Calculated properties

At the PBEsol level, a (11-20)-oriented surface of HgZnTe2 (R3m) (6.7-Å-thick slab) shows an ionization energy of 5.1 eV. According to MACE-MPA-0+D3(BJ) (machine-learned potential), a (100)-oriented surface of In5P4As (Imm2) (8.5-Å-thick slab) has a surface energy of 0.7 J/m2. According to HSE06@PBE, a (110)-oriented surface of double perovskite LiBa2ReO6 (Fm-3m) (11.4-Å-thick slab) has an ionization energy of 6.7 eV. According to r2SCAN, O replacing N (ON) in HfZrN2 (P-6m2) (doped with 5.56% oxygen and biaxially strained by -1.2% in the (0001) plane) has a density of states within about 0.4 eV of the Fermi level of 0.251 states/eV per atom. At the PBEsol level, a (110)-oriented surface of InN (F-43m) (7.1-Å-thick slab) shows an electron affinity of 4.7 eV. Experimentally, InN (P63mc) has an electron affinity of 5.7 eV. According to PBEsol, a (010)-oriented surface of HfSiO4 (Cmmm) (9.8-Å-thick slab) has a mean distance to the nearest neighbour of 1.854 Å, a distance between the film's outermost nuclei of 8.889 Å and a shortest distance between two atoms of 1.726 Å. At the PBE+D3 level, a (100)-oriented surface of BaHCl (P4/nmm) (6.6-Å-thick slab) shows an electron affinity of 1.3 eV. According to PBEsol, a neutral native Ag interstitial (Ag_i) in Ag2ClBr (R-3m) (biaxial ε∥ = -1.5% in (0001) ({111} in cubic indices), 28 atoms/cell) has a calculated widest gap near the Fermi level of 0.560 eV and a calculated gap between filled and empty levels of 0.000 eV. According to PBE+D3(BJ), a sheet of HfSn4S10 (C2/m) (2 layers) (remark: doubtful: the k-mesh, or the interpolation on it, may be too coarse) has an electron affinity of 5.6 eV. At the PBEsol level, a (110)-oriented surface of AlAs (6.0-Å-thick slab) shows a surface energy of 0.9 J/m2. According to PBEsol, C replacing N (CN) (site 2 of 2) in β-Si3N4 (1 out of 16) has a net spin moment of the cell of 1 μB and a largest spin moment on one atom of 0.373 μB. At the PBEsol level, a (11-20)-oriented surface of In2GaAl2As5 (R3m) (4.1-Å-thick slab) shows an electron affinity of 3.7 eV. At the PBEsol level, B replacing Si (BSi) in TiSiO4 (Cmmm) (1 out of 4) (remark: doubtful) shows a substitution energy of 4.3 eV. According to PET-OMAD-S (machine-learned potential), a (11-20)-oriented surface of ZnSiN2 (R3m) (4.6-Å-thick slab) has a surface energy of 1.5 J/m2. At the PET-OMat-S (machine-learned potential) level, LaZn3PbSi (P6_3/mmc) shows an elastic Debye temperature of 148.8 K. According to PBEsol, the (010) surface of PtNiGeSi (P21/m) (7.0 Å film) has a density of states within about 0.2 eV of the Fermi level of 0.446 states/eV per atom.